PBE gives KFeCl4 (space group Ama2) a density ρ of 1.94 g/cm^3 and a cohesion energy of 3.20 eV/atom.
r2SCAN+D4 gives hexagonal TaTeSe (space group P6₃mc) a density ρ of 8.49 g/cm^3 and a Fermi-level density of states of 0.428 per eV per atom.
r2SCAN+rVV10 gives Cs2ZnCo2Se4 (space group P42/nnm) a density ρ of 5.24 g/cm^3, an E_hull (compound itself excluded from the hull) of 32 meV per atom and a cohesion energy of 3.50 eV/atom.
r2SCAN gives trigonal Ag₂ZrSe₃ (space group P31m) a density ρ of 6.23 g/cm^3 and a cohesion energy of 3.97 eV/atom.
r2SCAN+rVV10 gives PbFCl-type CaHCl (space group P4/nmm) a density ρ of 2.59 g/cm^3, an E_hull (compound itself excluded from the hull) of -42 meV per atom and a cohesion energy of 3.76 eV/atom. Experiment gives it a density of 2.45 g/cm³ (PbClF type, 298 K).
rev-vdW-DF2 predicts that orthorhombic Rb₂NaGaAs₂ (space group Ibam) has a density ρ of 3.93 g/cm^3 and an E_hull (compound itself excluded from the hull) of -75 meV per atom.
r2SCAN+rVV10 gives monoclinic PbCu₂O₂ (space group C2/c) a density ρ of 8.31 g/cm^3, an E_hull (compound itself excluded from the hull) of 15 meV per atom and a cohesion energy of 4.22 eV/atom.
r2SCAN gives GdTa3C4 (space group R-3m) a density ρ of 12.76 g/cm^3, an E_hull (compound itself excluded from the hull) of -8 meV per atom, a cohesion energy of 7.92 eV/atom and a Fermi-level density of states of 0.23 per eV per atom.
r2SCAN+rVV10 gives Pd2ThO6 (space group P-31m) a density ρ of 7.80 g/cm^3, an E_hull (compound itself excluded from the hull) of 49 meV per atom and a cohesion energy of 5.30 eV/atom.
r2SCAN predicts that cubic thallous fluoride (space group Fm-3m) has a density ρ of 8.60 g/cm^3, an E_hull (compound itself excluded from the hull) of 61 meV per atom and a cohesion energy of 3.30 eV/atom. In experiments on TlF (Pbcm), the cohesive energy is 582 kJ/mol (heats of formation). In experiments on TlF (orthorhombic, Pbcm), the density is 8.36 g/cm³.
r2SCAN predicts that trigonal HfBe₂C₂ (space group P-3m1) has a density ρ of 7.96 g/cm^3, an E_hull (compound itself excluded from the hull) of 50 meV per atom and a Fermi-level density of states of 0.051 per eV per atom.
PBE predicts that ScTiTaB6 (space group P-6m2) has a density ρ of 6.83 g/cm^3, an E_hull (compound itself excluded from the hull) of -73 meV per atom, a cohesion energy of 7.06 eV/atom and a Fermi-level density of states of 0.11 per eV per atom.
r2SCAN+U gives InCrO3 (space group Pnma) a density ρ of 6.78 g/cm^3 and an E_hull (compound itself excluded from the hull) of 39 meV per atom.
r2SCAN+rVV10 predicts that monoclinic K₃BAs₂ (space group C2/c) has a density ρ of 2.54 g/cm^3, an E_hull (compound itself excluded from the hull) of -15 meV per atom and a cohesion energy of 3.03 eV/atom. As measured, K3BAs2 (C2/c) has a density of 2.468 g/cm³ (monoclinic, calculated from X-ray cell).
r2SCAN predicts that tetragonal MnFeIr₄ (space group P4/mmm) has a density ρ of 17.82 g/cm^3, an E_hull (compound itself excluded from the hull) of 49 meV per atom, a cohesion energy of 6.25 eV/atom and a Fermi-level density of states of 0.76 per eV per atom.
r2SCAN gives triclinic ordered Cs₀.₅Na₀.₅Cu₃S₂ (space group P-1) a density ρ of 5.09 g/cm^3, an E_hull (compound itself excluded from the hull) of 45 meV per atom and a cohesion energy of 3.62 eV/atom.
r2SCAN+U+rVV10 predicts that tetragonal Rb₂CoCl₅ (space group P4/mmm) has a density ρ of 2.96 g/cm^3 and an E_hull (compound itself excluded from the hull) of 50 meV per atom.
r2SCAN+rVV10 predicts that K2PtBi2 (space group P4/mbm) has a density ρ of 7.49 g/cm^3, an E_hull (compound itself excluded from the hull) of 73 meV per atom, a cohesion energy of 2.96 eV/atom and a Fermi-level density of states of 0.50 per eV per atom.
r2SCAN gives hexagonal RaNiO₃ (space group P6₃/mmc) a density ρ of 7.90 g/cm^3 and a cohesion energy of 4.83 eV/atom.
r2SCAN+rVV10 gives KTl2VO4 (space group P-1) a density ρ of 6.11 g/cm^3, an E_hull (compound itself excluded from the hull) of 2 meV per atom and a cohesion energy of 4.67 eV/atom.
r2SCAN gives orthorhombic CsMoO₂F₃ (space group Imma) a density ρ of 4.11 g/cm^3 and a cohesion energy of 4.80 eV/atom. Measurements on CsMoO2F3 (phase not stated) find a density of 4.19 g/cm³ (powder, direct density measurement).
r2SCAN gives 3C-silicon carbide (space group F-43m) a density ρ of 3.22 g/cm^3, an E_hull (compound itself excluded from the hull) of -299 meV per atom and a cohesion energy of 6.44 eV/atom. When SiC (F-43m) is measured, the density is 3.21 g/cm³ (β (3C), 293 K) and the cohesive energy is 6.37 eV per atom (zincblende).
r2SCAN+rVV10 predicts that monoclinic Rb₂AgVCl₆ (space group C2/m) has a density ρ of 3.39 g/cm^3, an E_hull (compound itself excluded from the hull) of 16 meV per atom and a cohesion energy of 3.53 eV/atom.
r2SCAN predicts that orthorhombic ZrOsSi (space group Ima2) has a density ρ of 10.78 g/cm^3, an E_hull (compound itself excluded from the hull) of -112 meV per atom, a cohesion energy of 7.07 eV/atom and a Fermi-level density of states of 0.31 per eV per atom.